crystal, case, method, remark, E_V − E_F (undoped host with the same number of holes in jellium) [eV]
Ge (Fd-3m) with Zn on 1.56% of the Ge sites (6.8×10²⁰ cm⁻³), "periodic array of neutral dopants, at the undoped r2SCAN lattice, no spin-orbit coupling, conduction band edge taken at L", LAK on r²SCAN geometries, not checked against measurements, 0.483